DFT results

Q: What does PBEsol give for Ti$_{5}$Pt [Cmmm, #65] (+2% uniaxial strain along [010])?
A: The atomic volume is 16.0 Å^3/atom.